Zn diffusion along the Σ17 (410)[001] symmetric tilt grain boundary in fcc Cu by GGA-PBEsol (remark: the same calculation in r2SCAN missed its lab check; may depend on the cell's width) → migration activation energy Em of interstitial(cy) Zn parallel to [1-40] 1.27 eV
diamond(100)-(2×1), with one H on each dimer atom, after adsorbing 15.8 O per nm², cell area 1.01 nm² by HSE06//r2SCAN+rVV10 (remark: r2SCAN+rVV10 missed its lab check on level shifts) → valence band maximum of the slab's upper half relative to vacuum -6.73 eV, conduction band minimum of the slab's upper half relative to vacuum -0.96 eV